Simulation summary

Task: estimate the DFT-PBEsol result for FeAsS [P21/c] (-1.5% biaxial strain in the (001) plane).
Answer: conduction-band effective mass 2.29 m_e

Q: What does DFT-r2SCAN give for aluminum tantalate [C2/m, no. 12] (ε_[010] = -1.5%, uniaxial) (remark: doubtful)?
A: The conduction-band effective mass is 1.29 m_e.

Q: What does DFT-PBEsol give for Ni2GeO4 [Fd-3m] (-0.75% biaxial strain in the (001) plane) (remark: doubtful)?
A: The conduction-band effective mass is 0.76 m_e.

Task: estimate the DFT-r2SCAN result for zinc-blende aluminum phosphide.
Answer: conduction-band effective mass 0.32 m_e

Task: estimate the DFT-PBE result for an isolated sheet of Sn3S4Se2 (strained +1.5% along both in-plane axes) (remark: doubtful).
Answer: conduction-band effective mass 0.36 m_e

Q: What does DFT-r2SCAN give for cubic perovskite AlBiO3 [Pm-3m, no. 221] (under 10 GPa pressure)?
A: The conduction-band effective mass is 0.21 m_e.

Q: What does DFT (LDA) give for lithium metasilicate [Cmc2_1, no. 36]?
A: The conduction-band effective mass is 0.57 m_e.

Q: What does optB88-vdW give for LiPN2 [I-42d] (-1.5% biaxial strain in the (001) plane)?
A: The conduction-band effective mass is 0.44 m_e.

Task: estimate the DFT-PBEsol result for Sc2In2YN5 [R3m, no. 160].
Answer: conduction-band effective mass 0.35 m_e

Task: estimate the DFT-PBE result for ordered Hf0.25Zr0.75O2 [Amm2, no. 38] (+1.5% biaxial (001) strain at constant perpendicular cell length).
Answer: conduction-band effective mass 0.83 m_e

Task: estimate the DFT (LDA) result for rock-salt silver bromide [Fm-3m, no. 225].
Answer: conduction-band effective mass 0.17 m_e
In experiments on it, the electron mass is 0.29 m_e (weighted average over directions).

Q: What does DFT-PBE give for wurtzite cadmium selenide?
A: The conduction-band effective mass is 0.07 m_e.
As measured, it has an electron mass of 0.13 m_e (wurtzite, 300 K).